Ba2Zn3Al5 (No. 115) by DFT-r2SCAN -> C11 95.5 GPa, C12 23.2 GPa, C13 39.3 GPa, C33 81.3 GPa, C44 41.7 GPa, C66 28.7 GPa